Computed values

## Y3Ge2 in P4/mbm, #127
SevenNet-l3i5 (machine-learned potential) results
bulk modulus: 71 GPa

## Pd6InBi2 in P-62m, #189
MACE-MPA-0 (machine-learned potential) results
bulk modulus: 111 GPa

## LaPtGe2 in Cmcm, #63
PBEsol results
bulk modulus: 108 GPa

## Ti2NiAl3 in P63/mmc
EAM (force field) results
remark: doubtful: it relaxed to a cell whose proportions differ from the given one's by over 8%
bulk modulus: 89 GPa

## Ru3CoNi2 in Cm, #8
MACE-MPA-0 (machine-learned potential) results
bulk modulus: 241 GPa

## MnCo5Ga4 in P4/mmm, #123
MACE-MPA-0 (machine-learned potential) results
bulk modulus: 172 GPa

## Bi2In3SbTe9 in Cm, #8
rVV10 results
bulk modulus: 33 GPa

## Ti4Ni5Ag3Al4 in P-43m, #215
PBEsol results
bulk modulus: 158 GPa